First-principles data

We ran HSE06 hybrid DFT on orthorhombic NbSbO<sub>5</sub> [No. 63] and found that its net spin moment is 0.00 μ_B/atom.
We ran r2SCAN+U on monoclinic LiMgCrP<sub>2</sub>O<sub>8</sub> [No. 8] and found that its net spin moment is 0.00 μ_B/atom.